crystal	symmetry	system	theory	remark	result
N on O's site in amorphous Ga2O3	-	at an O site originally bonded to Ga at 1.86 Å, Ga at 1.90 Å, Ga at 1.92 Å	HISS	a learned potential made the glass; not checked against measurements, and a related check on crystals missed; one site in one model	charge-state transition level (+1/-1) under the CBM 1.82 eV; charge-state transition level (+1/-1) referenced to the VBM 2.50 eV
perovskite SrTiO3 with 1 La for Sr and 1 Al for Ti in 4 formula units	-	lowest arrangement found, (001) film at +3% biaxial strain, space group P1, pseudocubic axes a ≤ b, single domain at 0 K and fixed strain	r²SCAN+rVV10 with PBEsol's Born charges and ε∞	this method missed its lab check; for one orientation of the dopants; the cell is polar, so this may be a frozen ferroelectric's response; r2SCAN+rVV10 missed a lab check of how strain shifts anatase's soft mode; omits the quantum motion that keeps real SrTiO3 non-polar	P_ind normal to the film (E = 1 MV/cm, softer sense) 3.85 μC/cm²; energy-storage density W at 1 MV/cm normal to the film in the softer sense 1.92 J/cm³
4H-SiC	-	chlorine–vacancy defect pair (Cl_C–V_C), both on k sites of C, spin moment 0 μB in charge state +3 and 1 μB in charge state +2, metastable in charge state +3	DD-r²SCAN	such barriers missed their lab check, and real ones can be far lower	activation barrier for capture of an electron at charge +3, Marcus model 1.39 eV; classical h⁺ capture barrier (CCD curve crossing, q_initial = +2) 0.13 eV; ΔEb for h⁺ capture (Marcus), initial charge state +2 0.08 eV
HfZrO4	Pc	Al on Hf's site next to interstitial H, polar orthorhombic phase, Hf and Zr in alternate (001) planes, charge 0, C1 symmetry, local vibrational mode: the highest of 2, mainly a stretch of O-H	r2SCAN meta-GGA	-	proportion of the vibrational mode's kinetic energy localised on the hydrogen of the defect 0.94; mode kinetic energy fraction on O at 0.98 Å from the defect's H 0.06
otherwise clean Si(001)-2×1 at ε∥ = +1.5%	-	reaction SiH2* → SiH* + H* (decomposition of an adsorbed fragment; the group's H moves to a surface Si atom that is two bonds from its site) bridging the two atoms of one dimer (Si and Si), 2.44 nm² surface cell	HSE06-D3(BJ)//r²SCAN+rVV10	r2SCAN+rVV10 missed its lab check on barriers; the path was followed in a higher electronic state	Ea 1.36 eV; barrier for the reverse reaction 1.22 eV
the aqueous cleavage of the Ge-H bond of GeH(GeH3)2-H (a cluster model of germanium) by F⁻	-	1 further explicit water, etchant at 1 mol/L, direct path with no adduct	ωB97M-V/SMD//B3LYP-D4	this method missed its lab check; with so few waters the separated reactants lie too high, so the etchant seems too reactive	Gibbs free energy of the reactant complex relative to the separated reactants at 25 °C 25.3 kJ mol⁻¹; ΔG‡ vs. separated reactants (Ge–F formation, Ge–H cleavage, H transfer, 25 °C) 149.4 kJ mol⁻¹; free energy of the product complex with respect to the isolated reactants at 25 °C 28.8 kJ mol⁻¹
gas-phase ligand exchange Ir(hfac)(CO)2 + AlH3 → IrH(CO)2 + AlH2(hfac)	-	hfac: hexafluoroacetylacetonate	PW6B95-D3(BJ)//ωB97X-D3(BJ)	not checked against measurements	enthalpy of reaction at 298 K -62.7 kJ mol⁻¹
gas-phase reaction BCl3 + H2O2 → BCl2OOH + HCl	-	-	transition-state theory with Eckart tunneling on PBE0-D3(BJ)//ωB97X-D3(BJ)	the same calculation in ωB97M-V missed its lab check on rates	base-10 logarithm of the limiting high-pressure rate constant k∞ in cm³ molecule⁻¹ s⁻¹ at 100 °C -19.6; base-10 logarithm of the limiting high-pressure rate constant k∞ in cm³ molecule⁻¹ s⁻¹ at 200 °C -18.4; base-10 logarithm of the limiting high-pressure rate constant k∞ in cm³ molecule⁻¹ s⁻¹ at 300 °C -17.6; base-10 logarithm of the limiting high-pressure rate constant k∞ in cm³ molecule⁻¹ s⁻¹ at 400 °C -16.9
reaction Rh(acac)(cod)* → Rh(cod)* + acac* on Rh(111) precovered with 5.7 NH per nm²	-	1.57 nm² cell, acac: acetylacetonate, cod: 1,5-cyclooctadiene	harmonic transition-state theory on optB88-vdW//rev-vdW-DF2	the same calculation in rev-vdW-DF2 missed its lab check on clean surfaces' barriers; may be too fast, as any rise to the separated fragments isn't counted	log₁₀ of the forward rate constant kf (s⁻¹) at 200 °C -1.0; log₁₀ of the forward rate constant kf (s⁻¹) at 300 °C 1.2; log₁₀ of the forward rate constant kf (s⁻¹) at 400 °C 2.7; log10(reaction probability per collision from the gas) at 300 °C, site blocking by the layer ignored -3.9
bare RuAl(110)	-	C atom (in C2H5Ga; bonded to 2 H, C and Ga) of reacted GaEt3 (split into C2H5Ga (on Al and Ru) and 2 × C2H5 (on Ru)), coverage 1.00 per nm²	RPBE ΔSCF on r²SCAN+rVV10 geometries	not checked against measurements; other products may be lower	core-level C 1s binding-energy shift (relative to C bonded to 2 H, C and Ga in gaseous GaEt3, after adding the adsorbate-free surface's work function) -0.87 eV
CH3CHCH on CsCl-type RuSi(110) terminated by both Ru and Si	-	-	rev-vdW-DF2	-	q_ads (Bader) -0.90 e; ΔΦ upon adsorption (1 adsorbate per 0.97 nm²) -0.55 eV; wavenumber of the stiffest harmonic adsorbate mode 3020 cm^-1
amorphous InGaZnO4 of low density (5.24 g/cm³)	-	O atom (bonded to 2 In and 1 Zn; 3.38 Å from the defect) at interstitial H (charge -1; as H on metal; nearest metals Zn at 1.7 Å, Zn at 1.8 Å, Zn at 3.5 Å, Ga at 3.6 Å and In at 3.7 Å)	r2SCAN meta-GGA	such values missed their lab check; a learned potential made the glass; usually not the lowest form at this charge; includes a lasting rearrangement of the glass	¹⁷O quadrupolar coupling constant C_Q 5.40 MHz; asymmetry parameter η of the electric field gradient tensor 0.38
gas-phase ion-pair formation e⁻ + AlMe(SH) → Al(SH)⁺ + CH3⁻ + e⁻	-	-	CCSD(T)//ωB97X-D3(BJ)	not checked against measurements	thermochemical threshold at 0 K 10.21 eV
polar o-HfO2 with 6.25% of the cations replaced by Ti	-	film orientation (111), +2% biaxial strain, Hf30Ti2O64 simulation cell, one quasi-random structure	r2SCAN meta-GGA	not checked against measurements	calculated band-gap energy (counting any defect levels) 3.4 eV
gas-phase dissociative ionization e⁻ + Si(NEt2) → Si + NEt2⁺ (rearranged) + 2 e⁻	-	-	B2GP-PLYP-D3(BJ)//ωB97X-D3(BJ)	not checked against measurements	thermochemical threshold at 0 K 8.96 eV
bixbyite In2O3	-	fluorine–fluorine defect pair (F_i–F_i), charge -1, spin 1/2, about C1 symmetry, nucleus: O with 3 In at 2.13 to 2.26 Å and 1 F at 2.31 Å, with the most spin	PBEsol on HSE06 geometries	-	isotropic hyperfine parameter a for ¹⁷O -28.7 MHz; b(¹⁷O) in A∥ = a + 2b -101 MHz; e²qQ/h for ¹⁷O -9.12 MHz; ∫(ρ↑ − ρ↓) dV over the atom's Voronoi cell 0.681 electrons
gas-phase reaction AlH(CH3)Cl → Al(CH2)Cl + H2	-	-	ωB97M-V//PBE0-D3(BJ)	not checked against measurements	reaction enthalpy at 298 K 305.1 kJ mol⁻¹
amorphous In-Ga-Zn oxide (In:Ga:Zn = 4:2:3)	-	O atom (bonded to 4 In; 3.42 Å from the defect) at interstitial H (charge -1; as a hydroxyl; nearest metals In at 2.6 Å, In at 2.7 Å, In at 3.0 Å, Zn at 3.0 Å and In at 3.2 Å)	r2SCAN meta-GGA	such values missed their lab check; a learned potential made the glass; metals trap two of the electrons, and in HSE06 such forms are almost never as stable as charge +1	¹⁷O quadrupolar coupling constant C_Q 2.29 MHz; asymmetry parameter η of the electric field gradient tensor 0.51
the gas-phase ion-pair formation e⁻ + TiCpBr2 → TiCpBr⁺ + Br⁻ + e⁻	-	-	B2GP-PLYP-D3(BJ)//ωB97X-D3(BJ)	not checked against measurements	thermochemical threshold at 0 K 7.36 eV
process e⁻ + W(CO)4(PH3) → W(CO)4⁻ + PH3 (DEA, gas phase)	-	-	PBE0-D3(BJ)//ωB97X-D3(BJ)	not checked against measurements	thermochemical threshold at 0 K -0.35 eV
transition structure for Rh(C2H5)ClI(CO)2 formation from RhCl(CO)2 and CH3CH2I by gas-phase oxidative addition	-	on the S = 0 spin surface	ωB97X-D3(BJ)	-	magnitude of the imaginary wavenumber 320 cm^-1; Hirshfeld charge of the first reactant fragment -0.12 e
Si–N bond cleavage in Si(OH)3-NHSiH3 (a silicon nitride cluster model) by HF2⁻ with NH4⁺ in aqueous solution	-	explicit solvation by 3 extra waters, 1 molar etchant in preassociated form, associative channel	B3LYP-D4/C-PCM	this method missed its lab check; ωB97M-V's Si-N barriers are far below those from measured etch rates	G(top) − G(bottom) at 25 °C for the two points that set the ωB97M-V barrier 55.9 kJ mol⁻¹
hydroxylated monoclinic HfO2(-111), with 2.3 terminal OH and 2.3 bridging OH per nm²	-	surface Hf atom (bonded to 6 O, and to N of the adsorbate; 1.8 Å below the adsorbate-free surface's top heavy atom; one of 2 alike) beside reacted Sn(NMe2)4 (turned into C8H25N4Sn (with H from the slab, on Hf and O)), coverage 0.76 per nm²	PBEsol ΔSCF on r²SCAN+rVV10 geometries	its lab check passed, but had no case like this; other products may be lower; less sure for a transition metal in a compound	Hf 4f7/2 BE shift from the substrate signal 0.12 eV
nitrogen at the [1-10] tilt Σ11 (332) symmetric coincidence-site-lattice grain boundary in FCC Cu	-	1.20 nm² per solute atom	RPBE	only its sign in r2SCAN was checked against measurements	change in Griffith work of interfacial separation per solute atom (Rice-Wang, negative if embrittling), solute at the energetically preferred site on either fracture surface -0.36 eV